Calculated properties

1. low-density amorphous InGaZnO4 (4.75 g/cm³), O atom (bonded to 1 Ga and 2 Zn; 3.62 Å from the defect) at interstitial H (charge -1; as H on metal; nearest metals Zn at 1.6 Å, In at 2.5 Å, Zn at 2.7 Å, Zn at 3.0 Å and In at 3.1 Å): LAK on r²SCAN geometries (remark: such values missed their lab check; a learned potential made the glass; usually not the lowest form at this charge; includes a lasting rearrangement of the glass) nuclear quadrupole coupling constant C_Q of ¹⁷O 3.61 MHz